First-principles data

Task: estimate the DFT (LDA) result for cadmium substituting for indium (site 2 of 7) in In7GaSe6S2 [P3m1, no. 156] (1 in every 21 substituted) (remark: doubtful).
Answer: total magnetization of the cell 0.000 Bohr magnetons and largest local spin magnetic moment μ_spin 0.000 Bohr magnetons

Q: What does DFT-PBEsol give for a neutral calcium-on-manganese antisite in Ca2MnWN4 [Pmn2_1, no. 31] (supercell size: 32 atoms)?
A: The total magnetization of the cell is 5 Bohr magnetons and the largest local spin magnetic moment μ_spin is 3.596 Bohr magnetons.

Task: estimate the DFT-r2SCAN result for tantalum substituting for aluminum in monoclinic AlNbO4 [C2/m, no. 12] (1 in every 6 substituted).
Answer: total magnetization of the cell 2 Bohr magnetons

Q: What does DFT-PBEsol give for bromine substituting for sulfur (next to 2 Ac and 1 Y) in Cs2AcYS4 [P2/m, no. 10] (1 in every 16 substituted) (remark: doubtful)?
A: The total magnetization of the cell is 0.315 Bohr magnetons and the largest local spin magnetic moment μ_spin is 0.013 Bohr magnetons.

Task: estimate the r2SCAN+rVV10 result for magnesium substituting for indium in In2MnTeO8 [Cmmm, no. 65] (1 in every 4 substituted).
Answer: total magnetization of the cell 5 Bohr magnetons and largest local spin magnetic moment μ_spin 2.563 Bohr magnetons

Q: What does PBEsol+SOC give for gallium substituting for niobium in wolframite InNbO4 (1 in every 4 substituted)?
A: The total magnetization of the cell is 2 Bohr magnetons, the largest local spin magnetic moment μ_spin is 0.556 Bohr magnetons and the maximum on-site orbital magnetic moment (absolute value) is 0.002 Bohr magnetons.

Q: What does DFT-PBEsol give for neutral interstitial hydrogen in TlCdSbCl6 [P312, no. 149] (supercell size: 27 atoms)?
A: The total magnetization of the cell is 1 Bohr magnetons and the largest local spin magnetic moment μ_spin is 0.345 Bohr magnetons.

Q: What does DFT-r2SCAN give for nickel substituting for zinc in ZnIn2S2Se2 [P1, no. 1] (1 in every 5 substituted)?
A: The total magnetization of the cell is 2 Bohr magnetons and the largest local spin magnetic moment μ_spin is 1.423 Bohr magnetons.

Task: estimate the optB88-vdW result for a neutral strontium-on-tantalum antisite in 6H hexagonal perovskite Ba3SrTa2O9 (supercell size: 30 atoms).
Answer: total magnetization of the cell 3.001 Bohr magnetons and largest local spin magnetic moment μ_spin 0.755 Bohr magnetons

Q: What does DFT-PBEsol give for rhenium substituting for germanium in Ag2GeS3 [Cmc2_1, no. 36] (x_Re = 25%)?
A: The total magnetization of the cell is 0.926 Bohr magnetons and the largest local spin magnetic moment μ_spin is 0.399 Bohr magnetons.

Task: estimate the DFT-PBEsol result for silicon substituting for vanadium in Sr3MgV2O9 [P-3m1, no. 164] (1 in every 6 substituted).
Answer: total magnetization of the cell 1 Bohr magnetons and largest local spin magnetic moment μ_spin 0.113 Bohr magnetons

Task: estimate the DFT (LDA) result for a neutral Pb-on-S antisite in MgPb2SSe2 [P3m1] (24-atom cell) (remark: doubtful: the cell isn't fully relaxed).
Answer: total magnetization of the cell 0.000 Bohr magnetons and largest local spin magnetic moment μ_spin 0.000 Bohr magnetons